Calculated properties

[r²SCAN] Ag₂Au₈Zn₃ in Cmmm, No. 65: ⟨ε_2^inter⟩ (800–2500 nm) = 40